First-principles data

With PET-MAD-S 1.6 (machine-learned potential), we obtain for Li2MgZrSeS3 in Pm an enthalpy of formation of -1.67 eV per atom.
With TASK, we obtain for tetragonal MgMnSe2 (magnesium manganese selenide) in P-4m2 (biaxial ε∥ = +2%, (001) plane) a reciprocal of the direction-averaged inverse hole effective mass of 0.620 m0 and a largest local magnetic moment (spin contribution) of 4.468 μB.
With r2SCAN meta-GGA, we obtain for orthorhombic WCo5 intermetallic in Cmmm an enthalpy of formation of 0.14 eV per atom.
Calculations on rhombohedral CrCoF6 (chromium cobalt fluoride) in R-3 with SevenNet-0 (machine-learned potential) yield a single-crystal elastic constant C44 of 30.10 GPa, a ν (Hill average) of 0.026, a longitudinal wave speed cL in a polycrystal of 3.909 km/s, a transverse acoustic velocity vT in polycrystalline form of 2.726 km/s and a Debye temperature ΘD from the average sound velocity of 369.2 K.
With r2SCAN+D3(BJ), we obtain for trigonal NbMo3Se6Te2 in P3m1 (biaxial ε∥ = +0.8%, (0001) plane) a lattice parameter a of 3.425 Å, a lattice constant c of 26.30 Å, a mass density of 6.895 g/cc, a ⟨dNN⟩ of 2.585 Å, a smallest first-neighbour distance of molybdenum of 2.540 Å and a distance from molybdenum to the furthest atom in its first coordination sphere of 2.711 Å.
Calculations on orthorhombic Co8InSiAl6 in Fmmm (spin-unpolarized) with r2SCAN meta-GGA yield an electronic DOS in a window of about ±0.4 eV centered on the Fermi energy of 0.564 states/eV per atom.
Calculations on Sr2FeCuP2 in P-6m2 with DFT (PBEsol) (remark: not the ground state) yield a mean atomic volume of 20.0 Å3/atom.
Calculations on tetragonal CrCo2Ge (chromium cobalt germanide) in P4/mmm (biaxial ε∥ = -0.8%, (110) plane) with DFT (PBEsol) yield an electronic DOS in a window of about ±0.2 eV centered on the Fermi energy of 0.510 states/eV per atom, a mean carrier speed at the Fermi energy of 2.390 10⁵ m/s, a spin polarization near the Fermi level of 94.69 %, a largest local magnetic moment (spin contribution) of 1.960 μB, a strain energy Es of 1.326 meV atom⁻¹ and a half-trace of the in-plane stress tensor (compression negative) of -2.089 GPa.
With r2SCAN+D3(BJ), we obtain for monoclinic Sr2CaHf3O9 (strontium calcium hafnium oxide) in Pm (remark: doubtful: it includes the strain energy of another functional's geometry) an enthalpy of formation of -3.69 eV per atom.
Calculations on cubic LaAlF6 (lanthanum aluminum fluoride) in Fm-3m (under uniaxial strain of -2% in the [110] direction) with rSCAN (remark: doubtful) yield a reciprocal of the direction-averaged inverse hole effective mass of 5.720 m0.
Calculations on Mn5Co6In in Cmmm with BEEF-vdW yield a net magnetization of 1.67 Bohr magnetons per atom.
Calculations on tetragonal Hf4Cr2IrRh intermetallic in P4/mmm with DFT-LDA yield a net magnetization of 0.00 Bohr magnetons per atom.